DFT results

monoclinic ZnMg3O4 [C2/m, No. 12], +1.6% biaxial strain in the (010) plane | PET-OMat-S (machine-learned potential) | energy relative to the unstrained structure 5.240 meV atom⁻¹ | ⟨σ∥⟩ (tension positive) 5.232 GPa
tetragonal KSe8 [I4/mmm, No. 139] | LDA | D(E) averaged from about 0.2 eV below to about 0.2 eV above EF 0.445 states/eV per atom
monoclinic Zn3CdSeS2Te [Cm, No. 8] | r2SCAN+rVV10 (remark: doubtful: it includes the strain energy of another functional's geometry) | energy of mixing ΔE_mix (reference states: CdZn3S3Te and CdZn3Se3Te, both in space group Cm) 5.602 meV atom⁻¹
hexagonal TiNa2F6 [P-62m, No. 189] | PBEsol | lowest Γ-point phonon frequency excluding acoustic modes (imaginary reported as negative) 69.14 cm^-1 | relative permittivity εr (electronic contribution, averaged over directions) 2.771 | orientationally averaged refractive index in the long-wavelength limit 1.665 | Δn (ne − no) 0.147; vs expt.: TiNa2F6 (hexagonal, P321): refractive index 1.419 (at 589 nm, in the basal plane)
SrSbBiO6 [P312], -3% uniaxial strain along [11-20] | r2SCAN | lowest Γ-point phonon frequency excluding acoustic modes (imaginary reported as negative) 108.7 cm^-1 | relative permittivity εr (electronic contribution, averaged over directions) 3.634 | orientationally averaged refractive index in the long-wavelength limit 1.906
layered hexagonal MoMgN2, +4.5% biaxial strain in the (10-10) plane | vdW-DF3-opt1 | energy relative to the unstrained structure 61.93 meV atom⁻¹ | ⟨σ∥⟩ (tension positive) 21.28 GPa
monoclinic SnPbCa2O6 [P21/c, No. 14] | MACE-MPA-0 (machine-learned potential) | bulk modulus 134 GPa
cubic Na3TeF [Pm-3m, No. 221], at 6 GPa | r2SCAN | cell volume per atom 17.8 A^3/atom
monoclinic NiCaBa [P21/m, No. 11], +2% uniaxial strain along [100], other dimensions held | r2SCAN | lowest Γ-point phonon frequency excluding acoustic modes (imaginary reported as negative) 44.85 cm^-1
triclinic PtW [P-1, No. 2] | PBEsol | cell volume per atom 15.2 A^3/atom
tetragonal AlKGeO4 [I-4, No. 82] | SevenNet-0+D3(BJ) (machine-learned potential) | shear modulus (VRH average) 18.85 GPa | Young's modulus E in the Hill approximation 50.37 GPa | second-order elastic constant C11 101.0 GPa | second-order elastic constant C12 25.72 GPa | second-order elastic constant C13 37.47 GPa | second-order elastic constant C33 63.34 GPa
orthorhombic NbTaAsP [Imm2, No. 44] | PET-OMat-S (machine-learned potential) | bulk modulus 181 GPa